First-principles data

Calculations on rock-salt strontium monotelluride in Fm-3m ((001) biaxial strain, ε = -1.6%) with GGA-PBE (remark: doubtful) yield an electron effective mass m* of 0.31 m₀.
With PET-MAD-S 1.6 (machine-learned potential), we obtain for NaAsSeTe in R3m a mean atomic volume of 26 Å³ per atom.
With MACE-MPA-0 (machine-learned potential), we obtain for FeNiPBr in P3m1 (remark: without LO-TO splitting) a highest-frequency Γ mode without LO–TO splitting of 285 1/cm.
With GGA-PBE, we obtain for TaVO4 in Cmmm (on the lattice of TaWO4) a net magnetic moment μ of 0.3 μ_B/atom.
Calculations on IrPt<sub>7</sub> in Cmmm ((001) biaxial strain, ε = -0.5%) with GGA-PBEsol yield a computed E<sub>gap</sub> of 0.0 eV.
Calculations on GeSi<sub>2</sub> in P-3m1 (uniaxial [1-100] strain of +2.4%) with rSCAN yield an orientationally averaged effective hole mass (harmonic average) of 0.169 m₀, an energy relative to the unstrained structure of 6.035 meV per atom and a stress along the uniaxial loading direction (positive for tension) of 3.844 GPa.
With PBE+D3(BJ), we obtain for ZrSn2SSe5 in P3m1 a mean atomic volume of 25 Å³ per atom.
Calculations on MoSeTe in R3m with PBE+D3(BJ) yield a mean atomic volume of 22 Å³ per atom.
Calculations on Li<sub>3</sub>AgC<sub>2</sub>O<sub>6</sub> in C2/m (at 12 gigapascals) with HSE06@PBE yield a computed minimum direct band gap of 4.172 eV.
With SCAN, we obtain for PtPdSi<sub>2</sub> in Pmn2<sub>1</sub> (uniaxial [100] strain of -4.5%) a D(E) averaged from about 0.2 eV below to about 0.2 eV above E<sub>F</sub> of 0.267 states/eV per atom.
With DFT-LDA, we obtain for cobalt metal (Co) in Fd-3m (remark: doubtful) a v<sub>t</sub> (polycrystal) of 3.059 km s⁻¹ and a Debye temperature Θ<sub>D</sub> from the average sound velocity of 466.3 K. When Co (P63/mmc) is measured, the transverse speed of sound is 3000 m/s, or 3 km/s and the Debye temperature is 443 K (calorimetric, low-temperature limit).
With PBE0@PBE, we obtain for In<sub>3</sub>Ga<sub>2</sub>AlN<sub>6</sub> in P3m1 a computed minimum direct band gap of 2.126 eV.
Calculations on Bi<sub>8</sub>Te<sub>9</sub> in R-3m (+2.25% [11-20] uniaxial strain, lateral dimensions fixed) with PBE+D3(BJ) yield a computed E<sub>gap</sub> of 0.0 eV.
With GGA-PBE, we obtain for CsRbLi<sub>4</sub>Cl<sub>6</sub> in C2/m an electron effective mass m* of 0.44 m₀.
With GGA-PBEsol, we obtain for Mg2SSe in Pmn21 a mean atomic volume of 24 Å³ per atom.
Calculations on SrCaTi2O6 in P4/mmm with GGA-PBEsol yield a mean atomic volume of 12 Å³ per atom.
With PET-OMat-S (machine-learned potential), we obtain for Se4 Ta1 Y1 in Cmc2₁, #36 (under 1.5 GPa) a mean atomic volume of 25 Å³ per atom.
With GGA-PBEsol, we obtain for SbFeO<sub>3</sub> in R3c ((0001) biaxial strain, ε = +1%) a net magnetic moment μ of 0.0 μ_B/atom.
Calculations on CuZn<sub>6</sub>O<sub>7</sub> in R3m with MACE-MPA-0 (machine-learned potential) yield a bulk modulus B<sub>0</sub> of 127 GPa.
Calculations on indium(II) sulfide (InS) in P-6m2 ((0001) biaxial strain, ε = +3%) with PBE+D3(BJ) yield an a-axis length of 3.987 angstrom, a lattice constant c of 15.61 angstrom, a mass density of 4.540 g/cm³, an average distance from each atom to its closest neighbor of 2.556 angstrom, a min. In–1NN distance of 2.556 angstrom and a maximum distance from In to its first-shell neighbors of 2.793 angstrom. Experiment gives unstrained InS (orthorhombic, Pnnm) a density of 5.2 g/cm³ (298 K).
With GGA-PBEsol, we obtain for La<sub>2</sub>PdAuSi<sub>4</sub> in Amm2 (same cell size and shape as La<sub>2</sub>PdCoSi<sub>4</sub>) an average distance from each atom to its closest neighbor of 2.590 angstrom and a mean Au-site bond distance (CN = 6) of 2.509 angstrom.
With rVV10, we obtain for GaB<sub>2</sub>As<sub>2</sub>P in Amm2 a mean atomic volume of 21 Å³ per atom.
With PBE0@PBE, we obtain for GaB<sub>2</sub>P<sub>3</sub> in I-4m2 a computed minimum direct band gap of 1.902 eV.
Calculations on HgCd<sub>2</sub>S<sub>3</sub> in P6<sub>3</sub>mc (same cell size and shape as HgZn<sub>2</sub>S<sub>3</sub>) with GGA-PBE yield an average distance from each atom to its closest neighbor of 2.430 angstrom and a mean Cd-site bond distance (CN = 4) of 2.430 angstrom.
Calculations on Nb5Al2C3 in R-3m with SevenNet-l3i5 (machine-learned potential) yield a C<sub>44</sub> of 80.88 GPa.
With GGA-PBE, we obtain for caesium tetrachloropalladate(II) (Cs<sub>2</sub>PdCl<sub>4</sub>) in P4/mmm a mass density of 3.115 g/cm³, an average distance from each atom to its closest neighbor of 2.698 angstrom, an a-axis length of 7.599 angstrom, a lattice constant c of 4.746 angstrom and a mean Cs-site bond distance (CN = 8) of 3.602 angstrom. Experimentally, it has a density of 3.39 g/cm³ (tetragonal) and a = 7.438, c = 4.656 Å (tetragonal).
Calculations on VFeIrGe in F-43m with DFT-LDA (remark: not the ground state) yield a net magnetic moment μ of 0.5 μ_B/atom.
Calculations on GaAl<sub>3</sub>PAs<sub>3</sub> in R3m (+2% biaxial strain in (0001), no Poisson relaxation) with GGA-PBEsol yield a computed minimum direct band gap of 1.065 eV.
With GGA-PBE, we obtain for RuNi<sub>3</sub>Ge<sub>3</sub>Si in Pm an E<sub>form</sub> of -0.4 eV atom⁻¹.
Calculations on MnFe<sub>2</sub>Ni<sub>9</sub> in Cmmm with GGA-PBEsol yield a net magnetic moment μ of 1.2 μ_B/atom.
Calculations on BaCaHf<sub>2</sub>O<sub>6</sub> in Pmm2 (at 6 gigapascals) with GGA-PBEsol yield a mean atomic volume of 14 Å³ per atom.
Calculations on Bi<sub>2</sub>Te in Cmce (at 6 gigapascals) with r2SCAN+rVV10 yield a computed E<sub>gap</sub> of 0.0 eV.